Computed values

Formula  Case  Theory  Remark  Intrinsic coercive field for forward switching, from the steepest slope of the energy path [MV/cm]  Intrinsic coercive field from max. dE/dP along the path, backward switching [MV/cm]
polar Pca2₁ phase of HfO2 with 12.5 cat.% Sc and compensating vacancies on 3.12% of O sites  (001) film, -2% biaxial strain, Hf28Sc4O62 SQS cell, homogeneous polarization switching via the tetragonal phase  GGA-PBEsol  the same calculation in r2SCAN+rVV10 missed its lab check; the tetragonal structure is distorted; real films switch at far lower fields  18.6  10.4